pristine (101̄0) facet of β-phase Si₃N₄, N atom (bonded to 2 H and C, and to Si of the surface) of intact adsorbed aniline, coverage 0.76 per nm² by r2SCAN ΔSCF on r2SCAN+rVV10 geometries (remark: not checked against measurements; at best metastable, as a reacted form is lower; a bond of the surface opens) -> core-level N 1s binding-energy shift (relative to N bonded to 2 H and C in gaseous aniline) 3.33 eV, initial-state part of the N 1s shift (relative to N bonded to 2 H and C in gaseous aniline) 4.60 eV, final-state (screening) part of the N 1s shift (relative to N bonded to 2 H and C in gaseous aniline) -1.27 eV
SiO₂ film on Si₃N₄, N atom (bonded to 1 H at 1.01 Å and 2 Si at 1.71 to 1.75 Å; 5.1 Å from the defect's centre; 2.9 Å into the amorphous Si3N4 from the other interface) at an N vacancy (charge -1; 5.8 Å into the amorphous Si3N4 from the interface) in a stack by r2SCAN ΔSCF on HSE06 geometries (remark: atoms' shifts narrowly missed their lab check; one small model of the interface; a lower structure may be missing) -> core-level N 1s binding-energy shift (relative to the mean line inside the amorphous Si3N4 without the defect) 0.24 eV
wurtzite AlN (space group P63mc), Si on Al's site next to Zn on Al's site, charge 0, atom: N with 1 Si at 1.73 Å, 2 Al at 1.89 to 1.90 Å and 1 Zn at 2.08 Å, 1.7 Å from the defect by HSE06 ΔSCF on r2SCAN geometries (remark: such values missed their lab check) -> core-level N 1s binding-energy shift (relative to the perfect crystal) 0.24 eV
a-Al₂O₃ (7.2 OH/nm²), N atom (bonded to 2 H and C, and to Al of the surface) of intact adsorbed EtNH2, coverage 0.90 per nm² by HSE06 ΔSCF on r2SCAN+rVV10 geometries (remark: not checked against measurements; one small patch, and a learned potential made the glass; the surface is metastable, as it has a lower form) -> core-level N 1s binding-energy shift (relative to N bonded to 2 H and C in gaseous EtNH2) 1.18 eV
a-HfO₂ (6.7 OH/nm²), N atom (bonded to 2 C and Si) of intact adsorbed SiH2(NMe2)2, coverage 0.84 per nm² by HSE06 ΔSCF on r2SCAN+rVV10 geometries (remark: not checked against measurements; one small patch, and a learned potential made the glass) -> core-level N 1s binding-energy shift (relative to N bonded to 2 C and Si in gaseous SiH2(NMe2)2) -0.61 eV
amorphous InGaZnO4 with 6.9 OH per nm², N atom (bonded to 2 C and Hf; N-C 1.45 Å, N-Hf 2.08 Å) of intact adsorbed Hf(NEtMe)4, coverage 0.43 per nm² by r2SCAN ΔSCF on r2SCAN+rVV10 geometries (remark: not checked against measurements; one small patch, and a learned potential made the glass; the surface is metastable, as it has a lower form; at best metastable, as a reacted form is lower) -> core-level N 1s binding-energy shift (relative to N bonded to 2 C and Hf in gaseous Hf(NEtMe)4) -0.55 eV, initial-state part of the N 1s shift (relative to N bonded to 2 C and Hf in gaseous Hf(NEtMe)4) 0.13 eV, final-state (screening) part of the N 1s shift (relative to N bonded to 2 C and Hf in gaseous Hf(NEtMe)4) -0.68 eV